First-principles data

SiCl(g) + e⁻ → Si(g) + Cl⁻(g) was studied in PBE0-D3(BJ)//ωB97X-D3(BJ) (remark: not checked against measurements), where its thermodynamic energy threshold E_thr at 0 K equals 0.90 eV.
the gas-phase dissociative ionization e⁻ + ZrF2(OH)2 → ZrF(OH)2 + F⁺ + 2 e⁻ was studied in B2GP-PLYP-D3(BJ)//ωB97X-D3(BJ) (remark: not checked against measurements), where its thermodynamic energy threshold E_thr at 0 K equals 24.06 eV.
Within ωB97M-V//ωB97X-D3(BJ), gas-phase RuCl⁺ production via e⁻ + RuCl(CO) → RuCl⁺ + CO + 2e⁻ (remark: not checked against measurements; a ground state's spin is unsure) is found to have a thermodynamic energy threshold E_thr at 0 K of 9.84 eV.
the polar dissociation of an isolated BFCl2 molecule to BFCl⁺ and Cl⁻ by electron impact was studied in ωB97M-V//ωB97X-D3(BJ) (remark: not checked against measurements), where its thermodynamic energy threshold E_thr at 0 K equals 9.39 eV.
the gas-phase ion-pair formation e⁻ + SiMe(OMe) → SiMe⁺ + OCH3⁻ + e⁻ was studied in B2GP-PLYP-D3(BJ)//ωB97X-D3(BJ) (remark: not checked against measurements), where its thermodynamic energy threshold E_thr at 0 K equals 10.17 eV.
Within PBE0-D3(BJ)//ωB97X-D3(BJ), the gas-phase dissociative ionization e⁻ + BH2(NCO) → BH2 + NCO⁺ + 2 e⁻ (remark: not checked against measurements) is found to have a thermodynamic energy threshold E_thr at 0 K of 17.60 eV.
the gas-phase dissociative ionization e⁻ + Ga(EtCp)Me2 → GaMe2⁺ + EtCp + 2 e⁻ was studied in ωB97M-V//ωB97X-D3(BJ) (remark: not checked against measurements), where its thermodynamic energy threshold E_thr at 0 K equals 8.77 eV.
the gas-phase dissociative electron attachment e⁻ + C6F12O → i-C3F7⁻ + CF3CF2CO (parent molecule: perfluoro(2-methyl-3-pentanone)) was studied in PBE0-D3(BJ)//ωB97X-D3(BJ) (remark: not checked against measurements), where its thermodynamic energy threshold E_thr at 0 K equals 0.68 eV.
the gas-phase DEA pathway from Hf(OH)4 to the fragment anion OH⁻ and its neutral counterpart Hf(OH)3 was studied in r²SCAN-D4//ωB97X-D3(BJ) (remark: not checked against measurements), where its thermodynamic energy threshold E_thr at 0 K equals 3.89 eV.
the gas-phase ion-pair formation e⁻ + NiCl2(OMe2) → NiCl2⁻ + Me2O⁺ + e⁻ was studied in PBE0-D3(BJ)//ωB97X-D3(BJ) (remark: not checked against measurements), where its thermodynamic energy threshold E_thr at 0 K equals 7.61 eV.
the gas-phase ion-pair formation e⁻ + ZnMe(OiPr) → Zn(OiPr)⁻ + CH3⁺ + e⁻ was studied in r²SCAN-D4//ωB97X-D3(BJ) (remark: not checked against measurements), where its thermodynamic energy threshold E_thr at 0 K equals 11.52 eV.
Within PBE0-D3(BJ)//ωB97X-D3(BJ), the gas-phase dissociative electron attachment e⁻ + CuCp(thf) → CuCp⁻ + THF (thf: tetrahydrofuran) (remark: not checked against measurements; a structure keeps a stray imaginary mode) is found to have a thermodynamic energy threshold E_thr at 0 K of 0.21 eV.